Simulation summary

* Ni2HfO5 in P-1: r2SCAN+U volume 11.6 Å³/atom
* monoclinic La$_5$P$_3$Te in Cm: HSE06 hybrid DFT density 5.36 g/cm³, energy above competing phases 52 meV/atom
* triclinic Cs$_2$Ga$_2$(O$_2$)(PO$_4$)$_2$ in P$\bar{1}$: r2SCAN+U volume 17.3 Å³/atom
* monoclinic CuNi$_2$PtO$_5$ in Cm: r2SCAN+U volume 10.6 Å³/atom
* triclinic Ru$_2$O$_4$S in P$\bar{1}$: the learned potential PET-MAD, at its own relaxed structure and not DFT's volume in a learned potential, at its own relaxed structure 11.96 Å³ per atom, formation energy in a learned potential, at its own relaxed structures -0.873 eV per atom, energy above rivals in a learned potential, at its own relaxed structures 236 meV per atom
* HfTiSe3 in Pnma: r2SCAN+rVV10 density 7.00 g/cm³, energy above competing phases 11 meV/atom, cohesive energy 5.39 eV/atom, states at Fermi level 0.36 per eV per atom
* GaZr3N5 in Pbam: r2SCAN meta-GGA magnetic moment 0.00 μB/atom
* monoclinic Tc$_3$Mn$_4$Os in Pm: r2SCAN meta-GGA formation energy -0.02 eV/atom
* tetragonal NaAgXeO$_2$ in I4$_1$/amd: r2SCAN meta-GGA volume 25.4 Å³/atom
* orthorhombic Mg$_4$HfN$_4$ in Pnnm: r2SCAN+rVV10 density 5.01 g/cm³, energy above competing phases 78 meV/atom, cohesive energy 4.91 eV/atom
* TiSnO2 in P2/m: r2SCAN+U+rVV10 formation energy -2.43 eV/atom
* triclinic Lu$_3$O$_4$ in P$\bar{1}$: r2SCAN meta-GGA density 9.25 g/cm³, energy above competing phases 82 meV/atom, cohesive energy 7.07 eV/atom